Computed values

According to r²SCAN on r²SCAN+rVV10 geometries, a proton bound to O at the 180° domain wall on (100) in tetragonal PbTiO3 (pseudomorphic to SrTiO3, q = +1, defect coordinates (0, 0.5, 0.5) referred to the non-polar parent structure, defect coverage of one per 65 Å² of wall, planar wall displacement) (remark: not checked against measurements) has an intrinsic domain-wall motion barrier (no defect) for the same wall area of 0.331 eV.
According to PBEsol on rescaled r²SCAN geometries, a freestanding [010]-oriented nanowire, 1.32 nm in diameter, of TiSi2 (Fddd) (a < b < c setting, 81 atoms per wire unit cell, composition Ti27Si54) (remark: this method missed its lab check on elements' work functions; partly reconstructed from the ideal cut) has a work function of 4.09 eV.